formula	system	theory	result
sapphire (aluminium oxide)	calcium–germanium defect pair (CaAl–GeAl), charge +1, spin 1/2, about C1 symmetry	PBEsol on HSE06 geometries	net spin on all the Al atoms -0.01 electrons; net spin on all the Ca atoms 0.02 electrons; net spin on all the Ge atoms 0.00 electrons; net spin on all the O atoms 0.99 electrons
wurtzite aluminium nitride	yttrium–yttrium defect pair (YAl–YAl), charge -1, spin 1/2, about Cs symmetry	DD-PBE0 on HSE06 geometries	net spin on all the Al atoms 0.24 electrons; net spin on all the N atoms 0.28 electrons; net spin on all the Y atoms 0.47 electrons